Calculations on a free-standing (-111) film of 5 cation layers cut from monoclinic (P21/c) HfO2 (with 3 H2O taken up on each face per 44 Å² cell) with r²SCAN on r²SCAN+rVV10 geometries (remark: the same calculation in r2SCAN+rVV10 missed its lab check) yield a surface energy (mean of both faces, relative to the crystal and free H2O at 0 K) of -0.1 J/m2 and an energy change from the bare film (per H2O taken up, negative if favorable) of -1.273 eV.